First-principles data

crystal  symmetry  case  functional  remark  result
Si-doped polar orthorhombic HfO₂ (Pca2₁) with Si on 6.25% of cation sites  -  (111) film at 0% biaxial strain, one quasi-random Hf30Si2O64 cell, uniform polarization reversal with the polar and spacer layers swapping roles  DFT-r2SCAN  not checked against measurements; another path to the same state is lower  polarization reversal barrier 18.8 meV per formula unit
AlCl₃* + RhCl₃* → AlCl₄* + RhCl₂* on RhAl(110) (Al/Rh termination)  -  -  optB88-vdW//rev-vdW-DF2  this method puts whole depositions too far uphill  reaction energy E_rxn, non-interacting separate adsorbates -0.59 eV
β-Mo₂N(001) surface reaction MoNI₂(ad) + H(ad) → MoNI(ad) + HI(ad) (Mo/N termination)  -  -  r²SCAN+rVV10//rev-vdW-DF2  this method puts whole depositions too far uphill  reaction energy E_rxn, non-interacting separate adsorbates 1.96 eV
α-quartz silicon(IV) oxide  P3₂21  selenium at the oxygen position, net spin 1 μB at charge -1 and 0 μB at charge -2, in a metastable form at charge -1  DFT-r2SCAN  one charge is never the lowest (negative U); such values missed their lab check  emission linewidth at 0 K for electron capture by the -1 charge state 0.55 eV; luminescence band width at 0 K for capture of a hole by the defect with charge -2 0.52 eV
elementary step cyclo[CH(O)CH₂CH₂CHCHCH]* + O* -> cyclo[CH(O)CH₂CHCHCHCH]* + OH* on the Mo(110) surface  -  -  optB88-vdW//rev-vdW-DF2  the same calculation in rev-vdW-DF2 missed its lab check  activation energy E_a (reference: reactants adsorbed separately) 1.51 eV
hydroxylated α-Al₂O₃(0001) surface (15.3 bridging OH nm⁻²)  -  reaction O-H* + O-InMe2* → (O)2InMe* + CH4 (later ligand exchange; following O-H* + InMe3 → O-InMe2* + CH4; the grafted In is bonded to one O and one OH of the surface), 1.37 nm² cell  r²SCAN+rVV10  -  In-O internuclear distance across the new bond in the optimized product structure 2.03 angstrom
wurtzite GaN with Er on 33.3% of the cation sites  -  stress-free, one quasi-random Ga32Er16N48 cell  r²SCAN+rVV10  -  mass per unit volume 7.369 g/cm3; effective frequency of polar phonons polarized perpendicular to c 495 cm^-1; effective polar optical phonon frequency parallel to the c axis 417 cm^-1
CF₂/Ru(0001) adsorption system  -  -  rev-vdW-DF2  -  Bader net charge Q_ads -0.53 e; ΔWF on adsorption, 1.02 nm² per adsorbate 0.22 eV; top harmonic vibrational frequency of the adsorbed species 1012 cm^-1
the gas-phase reaction Ti(vinyl)Cl3 → TiHCl3 + C2H2  -  -  ωB97M-V  not checked against measurements; the saddle lies below the separated products  one-step activation enthalpy at 298 K 175.1 kJ mol⁻¹; single-step Gibbs free energy barrier at 298 K and 1 bar 178 kJ mol⁻¹; single-step Gibbs free energy barrier at 500 K and 1 bar 179 kJ mol⁻¹; single-step Gibbs free energy barrier at 700 K and 1 bar 179 kJ mol⁻¹; ΔS‡ (298 K, 1 bar), one step -9 J/(mol K)
C₂H₅* decomposition to C₂H₄* + H* over Co/Si-terminated CoSi(100) with 15.4 atoms/nm² of predeposited silicon  -  1.17 nm² cell  optB88-vdW//rev-vdW-DF2  not checked against measurements; the surface itself rearranges; the layer rearranges into a higher form than its reference, and a lower one may exist  reaction energy E_rxn, non-interacting separate adsorbates -0.20 eV
silicon dangling bond (three carbon neighbors) with added hydrogen near the interface between SiO₂ and the polar faces of 4H-SiC (model 3)  -  0.7 Å into the 4H-SiC from interface 1, the Si face, (0001), of 4H-SiC against SiO2  DFT-r2SCAN  one site in one model; a lower structure may be missing; the same calculation in HSE06 missed its lab check  binding energy (positive if bound) relative to interstitial H 5.0 Å into the 4H-SiC (Fermi level at the VBM of 4H-SiC) 1.38 eV; binding energy (positive if bound) relative to interstitial H 5.0 Å into the 4H-SiC (Fermi level at mid-gap of 4H-SiC) 3.75 eV; binding energy (positive if bound) relative to interstitial H 5.0 Å into the 4H-SiC (Fermi level at the CBM of 4H-SiC) 2.58 eV
Si(100)-(2×1) saturated with coadsorbed NH₂ and H (one of each per dimer, NH₂ in a same-side arrangement along the row)  -  etch step (*Si)2(*SiH)Si(NH2) + HF(g) + HF(g) → (*Si)2(*SiH)SiF + HF(g) + NH3(g) (HF replacing NH2, with a second HF as the proton's relay), 1.18 nm² cell  r²SCAN+rVV10  the saddle covers only a later part of the step; so low a frequency is only rough  lower limit of the transition-state imaginary vibrational frequency 131 cm^-1
reaction TiCpCl3* + Si* → TiCpCl2* + SiCl* on Si-terminated C54-TiSi2(111)  -  -  r²SCAN+rVV10//rev-vdW-DF2  this method puts whole depositions too far uphill; the surface itself rearranges  reaction energy E_rxn, non-interacting separate adsorbates -0.26 eV
formation of the Ti(SH)₃⁺/SH⁻ ion pair in electron collisions with free Ti(SH)₄ molecules  -  -  B2GP-PLYP-D3(BJ)//ωB97X-D3(BJ)  not checked against measurements  thermodynamic threshold (T = 0 K) 8.62 eV
W(110) + 3.5 F nm⁻² (terrace)  -  etch step *WF4 + *F → WF5(g) (the W is an adatom, and takes F from the terrace), 1.13 nm² cell  rev-vdW-DF2//r²SCAN+rVV10  not checked against measurements; the open-shell product is less sure; the reference surface isn't in its lowest form; the surface rearranged as it relaxed  effective activation energy E_a,eff (largest uphill climb from any state to a later one, desorption included) 4.53 eV
amorphous Si3N4 with 4.3 NH2 and 4.3 NH per nm²  -  reaction N-H* + B2H6 → N-B2H5* + H2, 1.16 nm² cell  rev-vdW-DF2//r²SCAN+rVV10  not checked against measurements; its edge-sharing tetrahedra may be unusually reactive; one patch of a glass that a learned potential made; other bonds change too; the slab has a lower form  E(adsorbed products) − E(separated reactants) -0.84 eV; reaction energy including product desorption, relative to the separated reactants -0.77 eV; desorption energy E_des of the gas-phase product 0.07 eV